a hexagonal Ba2AuCuAs2(11-20) slab (space group P-6m2, No. 187) (film thickness 8.8 Å) was studied in SG4 (remark: doubtful: it includes the strain energy of another functional's geometry), where its surface formation energy equals 0.7 J m⁻².
Within HSE06 hybrid DFT, a monoclinic Mn2Ag2AsS6(1 1 0) slab (space group C2/m, No. 12) (film thickness 10.1 Å) (remark: not the ground state; doubtful: it includes the strain energy of another functional's geometry) is found to have a surface formation energy of 0.2 J m⁻².
Within r2SCAN meta-GGA, a tetragonal CaMnRhP2(1 0 0) slab (space group I-4m2, No. 119) (film thickness 7.9 Å) (remark: doubtful: it includes the strain energy of another functional's geometry) is found to have a surface formation energy of 1.2 J m⁻².
a tetragonal W3RuIr2(1 0 1) slab (space group P4/mmm, No. 123) (film thickness 5.4 Å) was studied in PET-OMat-S (machine-learned potential), where its surface formation energy equals 2.8 J m⁻².